Relaxed structures from a DFT study of a free-standing 0.92 nm diameter [001] nanowire of HfSi2 (Cmcm); 15 atoms per repeat

They can include metastable forms, forms that only their symmetry keeps from distorting, and reference structures, such as a clean host or a free molecule. Many lattices were held, and may come from another functional.

A wire (5 Hf and 10 Si atoms), relaxed in PBEsol:
15
Lattice="3.6376 0 0 0 19.9 0 0 -9.95 17.2339" pbc="T F F"
Hf 2.728 4.57 5.621
Si 2.728 2.096 6.308
Si 2.728 7.444 6.315
Si 0.909 5.971 6.705
Si 0.909 0.647 7.203
Hf 0.909 3.483 8.005
Si 2.728 5.562 8.469
Hf 0.909 7.757 8.627
Si 2.728 1.393 8.815
Si 2.728 9.481 9.804
Si 0.909 5.3 10.183
Si 0.909 1.536 10.386
Hf 2.728 3.477 10.584
Hf 2.728 6.96 10.999
Si 0.909 8.948 11.231

A wire (5 Hf and 10 Si atoms), relaxed in r2SCAN:
15
Lattice="3.6376 0 0 0 19.9 0 0 -9.95 17.2339" pbc="T F F"
Hf 2.728 4.564 5.617
Si 2.728 2.085 6.307
Si 2.728 7.434 6.294
Si 0.909 5.975 6.703
Si 0.909 0.65 7.184
Hf 0.909 3.474 8.01
Si 2.728 5.571 8.463
Hf 0.909 7.772 8.618
Si 2.728 1.361 8.828
Si 2.728 9.501 9.836
Si 0.909 5.307 10.179
Si 0.909 1.524 10.384
Hf 2.728 3.476 10.588
Hf 2.728 6.967 11.007
Si 0.909 8.963 11.236

A wire (5 Hf and 10 Si atoms, net moment 1.1 μB), relaxed in r2SCAN:
15
Lattice="3.6376 0 0 0 19.9 0 0 -9.95 17.2339" pbc="T F F"
Hf 2.728 4.563 5.556
Si 2.728 2.11 6.319
Si 2.728 7.418 6.264
Si 0.909 5.966 6.712
Si 0.909 0.652 7.181
Hf 0.909 3.483 8.032
Si 2.728 5.571 8.492
Hf 0.909 7.755 8.628
Si 2.728 1.374 8.813
Si 2.728 9.491 9.824
Si 0.909 5.301 10.218
Si 0.909 1.516 10.362
Hf 2.728 3.469 10.602
Hf 2.728 6.978 11.019
Si 0.909 8.978 11.232
